DFT results

Within PBEsol on HSE06 geometries, the (C_{Si} + S_{Si}) complex in diamond cubic Si (charge +1, spin 1/2, about C3v symmetry, nucleus: Si with 4 Si at 2.34 to 2.41 Å, 3.75 Å from the atom with the most spin, mean of 6 alike) (remark: sensitive to the k-mesh) is found to have an atomic spin population (Voronoi partitioning) of 0.010 electrons.